CoNiCu(11-20) [P3m1], 5.0 Å thick film | PET-OMat-S (machine-learned potential) | surface energy σ 2.17 J m⁻²
MgHg4S5(100) [I-4m2], 6.2 Å thick film | DFT (PBEsol) | surface energy σ 0.34 J m⁻²
α-NaS(10-10), 17.5 Å thick film | PBE+D3(BJ) (remark: doubtful: it includes the strain energy of another functional's geometry) | surface energy σ 0.70 J m⁻²
PtAu(11-20) [P-6m2], 8.3 Å thick film | EAM (force field) | surface energy σ 0.81 J m⁻²
Heusler ZrCu2Al(110), 6.6 Å thick film | DFT-LDA (remark: doubtful: it includes the strain energy of another functional's geometry) | surface energy σ 2.25 J m⁻²
Ti2WSi6(100) [C2/m], 8.1 Å thick film | DFT (PBEsol) | surface energy σ 1.90 J m⁻²
MgO(110) [Fm-3m], 10.5 Å thick film | MACE-MPA-0 (machine-learned potential) | surface energy σ 1.99 J m⁻²; vs expt.: MgO (Fm-3m): surface energy 1.2 J/m² (single crystal, solid-vapour)
L21 LaCu2In(110), 9.6 Å thick film | PBE+D4 (remark: doubtful: it includes the strain energy of another functional's geometry) | surface energy σ 1.29 J m⁻²
CrB-type SrSi(100) [Cmcm], 4.8 Å thick film | PBE+D3 (remark: doubtful: it includes the strain energy of another functional's geometry) | surface energy σ 0.96 J m⁻²
PaC2(001) [I4/mmm], 6.1 Å thick film | MACE-MPA-0 (machine-learned potential) | surface energy σ 1.81 J m⁻²
AlN [Fm-3m], (110) surface, 15.7 Å film | DFT (PBEsol) | surface energy σ 3.42 J m⁻²
Fe4Co(110) [I4/m], 8.9 Å thick film | MEAM (force field) | surface energy σ 2.44 J m⁻²